We ran ωB97M-V//ωB97X-D3(BJ) on the gas-phase dissociation GeHMe⁺ → GeMe⁺ + H (remark: not checked against measurements) and found that its 0 K dissociation energy is 1.43 eV.

When the gas-phase fragmentation of CF3SH⁺ to F⁺ and neutral CF2SH (parent molecule: trifluoromethanethiol) is calculated with ωB97M-V//ωB97X-D3(BJ) (remark: not checked against measurements), the 0 K dissociation energy is 12.01 eV.

When the unimolecular decomposition of the isolated RhCl(PF3) cation to RhCl + PF3⁺ is calculated with ωB97M-V//ωB97X-D3(BJ) (remark: not checked against measurements), the 0 K dissociation energy is 4.35 eV.

We ran ωB97M-V//ωB97X-D3(BJ) on the gas-phase dissociation GeMe(OMe)3⁻ → GeMe(OMe)2⁻ + OCH3 (remark: not checked against measurements; the ion is at best metastable) and found that its 0 K dissociation energy is 1.47 eV.

We ran ωB97M-V//ωB97X-D3(BJ) on the gas-phase dissociation AlMe3(NHMe2)⁺ → AlMe2(NHMe2) + CH3⁺ (remark: not checked against measurements) and found that its 0 K dissociation energy is 5.70 eV.

We ran ωB97M-V//ωB97X-D3(BJ) on the gas-phase fragmentation of AlCl2(NC4H8)⁺ to Cl⁺ and neutral AlCl(NC4H8) (ligand: pyrrolidino) (remark: not checked against measurements) and found that its 0 K dissociation energy is 10.11 eV.

When loss of Cl⁻ from gaseous CoCl2(OH)⁻ to give CoCl(OH) is calculated with ωB97M-V//ωB97X-D3(BJ) (remark: not checked against measurements), the 0 K dissociation energy is 2.22 eV.

We ran ωB97M-V//ωB97X-D3(BJ) on loss of neutral CO from W(CO)3⁻ to form W(CO)2⁻ in the gas phase (remark: not checked against measurements; spin-contaminated) and found that its 0 K dissociation energy is 2.71 eV.

When the unimolecular decomposition of the isolated C3H8 cation to C2H5 + CH3⁺ (parent molecule: propane) is calculated with ωB97M-V//ωB97X-D3(BJ) (remark: not checked against measurements), the 0 K dissociation energy is 2.82 eV.

We ran ωB97M-V//ωB97X-D3(BJ) on the unimolecular decomposition of the isolated Zn(GeH3)Cl cation to ZnCl + GeH3⁺ (remark: not checked against measurements) and found that its 0 K dissociation energy is 1.12 eV.

When the gas-phase dissociation C2F5Cl⁻ (much stretched) → C2F5 + Cl⁻ (parent molecule: chloropentafluoroethane) is calculated with ωB97M-V//ωB97X-D3(BJ) (remark: not checked against measurements), the 0 K dissociation energy is 0.68 eV.

When loss of H⁻ from gaseous SbH2⁻ to give SbH is calculated with ωB97M-V//ωB97X-D3(BJ) (remark: not checked against measurements), the 0 K dissociation energy is 3.18 eV.

When the gas-phase dissociation CF3CH=CF2⁻ → CF3CCF2⁻ + H (parent molecule: 1,1,3,3,3-pentafluoropropene) is calculated with ωB97M-V//ωB97X-D3(BJ) (remark: not checked against measurements), the 0 K dissociation energy is 2.06 eV.

We ran ωB97M-V//ωB97X-D3(BJ) on the gas-phase dissociation GaMe3(PMe3)⁺ → GaMe2(PMe3) + CH3⁺ (remark: not checked against measurements) and found that its 0 K dissociation energy is 5.52 eV.

When the gas-phase fragmentation of RuH(PF3)4⁺ to H⁺ and neutral Ru(PF3)4 is calculated with ωB97M-V//ωB97X-D3(BJ) (remark: not checked against measurements), the 0 K dissociation energy is 9.01 eV.

When the gas-phase dissociation Ni(PF3)2⁻ → Ni(PF3)⁻ + PF3 is calculated with ωB97M-V//ωB97X-D3(BJ) (remark: not checked against measurements; the double hybrid and the other functionals disagree), the 0 K dissociation energy is 1.71 eV.

We ran ωB97M-V//ωB97X-D3(BJ) on the gas-phase dissociation GeH2(tBu)⁺ → GeH2⁺ (as loosely held pieces) + tBu (remark: not checked against measurements) and found that its 0 K dissociation energy is 3.52 eV.

We ran ωB97M-V//ωB97X-D3(BJ) on the gas-phase dissociation SiH3OO⁻ (rearranged) → O2 + SiH3⁻ (parent molecule: silylperoxyl radical) (remark: not checked against measurements) and found that its 0 K dissociation energy is 3.28 eV.

We ran ωB97M-V//ωB97X-D3(BJ) on the gas-phase dissociation Rh(cod)⁺ → Rh + cod⁺ (cod: 1,5-cyclooctadiene) (remark: not checked against measurements; a ground state's spin is unsure; an atom's spin-orbit lowering may be too small) and found that its 0 K dissociation energy is 5.33 eV.

When the gas-phase dissociation SiH2(NMe3)⁻ (in loosely held pieces) → SiH2⁻ + NMe3 is calculated with ωB97M-V//ωB97X-D3(BJ) (remark: not checked against measurements; the ion is at best metastable; a dipole-bound anion wouldn't show in this basis), the 0 K dissociation energy is 0.18 eV.

When the gas-phase dissociation AlMeBr2⁺ → AlMeBr + Br⁺ is calculated with ωB97M-V//ωB97X-D3(BJ) (remark: not checked against measurements), the 0 K dissociation energy is 6.08 eV.

When the gas-phase fragmentation of RuO2F⁺ to O⁺ and neutral RuOF is calculated with ωB97M-V//ωB97X-D3(BJ) (remark: not checked against measurements; the double hybrid and the other functionals disagree; a ground state's spin is unsure), the 0 K dissociation energy is 7.10 eV.

When the reaction RuH(CO)3⁺(g) → RuH(CO)2⁺(g) + CO(g) is calculated with ωB97M-V//ωB97X-D3(BJ) (remark: not checked against measurements), the 0 K dissociation energy is 1.64 eV.

When the gas-phase dissociation Ru(Me-amd)(CO)2⁻ → Ru(CO)2⁻ + Me-amd (Me-amd: N,N'-dimethylacetamidinato) is calculated with ωB97M-V//ωB97X-D3(BJ) (remark: not checked against measurements), the 0 K dissociation energy is 4.34 eV.

When loss of Br⁻ from gaseous NbOBr3⁻ to give NbOBr2 is calculated with ωB97M-V//ωB97X-D3(BJ) (remark: not checked against measurements), the 0 K dissociation energy is 2.94 eV.

We ran ωB97M-V//ωB97X-D3(BJ) on the breakup of the free diatomic anion GaO⁻ into Ga⁻ and a neutral oxygen atom (remark: not checked against measurements; an atom's spin-orbit lowering may be too small) and found that its 0 K dissociation energy is 6.36 eV.

When the gas-phase dissociation CF3C≡CF⁺ → CF3CC⁺ (rearranged) + F (parent molecule: tetrafluoropropyne) is calculated with ωB97M-V//ωB97X-D3(BJ) (remark: not checked against measurements), the 0 K dissociation energy is 4.11 eV.

We ran ωB97M-V//ωB97X-D3(BJ) on loss of F⁻ from gaseous AsF4⁻ to give AsF3 (remark: not checked against measurements) and found that its 0 K dissociation energy is 2.52 eV.

When the gas-phase dissociation CHBrI⁺ → CBrI⁺ + H is calculated with ωB97M-V//ωB97X-D3(BJ) (remark: not checked against measurements), the 0 K dissociation energy is 4.37 eV.

We ran ωB97M-V//ωB97X-D3(BJ) on the gas-phase dissociation SiMe3(NCO)⁺ → SiMe2(NCO)⁺ + CH3 (remark: not checked against measurements) and found that its 0 K dissociation energy is 0.76 eV.

We ran ωB97M-V//ωB97X-D3(BJ) on the gas-phase dissociation MoMeF3⁻ → MoF3⁻ + CH3 (remark: not checked against measurements; a ground state's spin is unsure) and found that its 0 K dissociation energy is 2.41 eV.

We ran ωB97M-V//ωB97X-D3(BJ) on GeH2FCl⁻(g) → GeH2Cl⁻(g) + F(g) (remark: not checked against measurements) and found that its 0 K dissociation energy is 3.66 eV.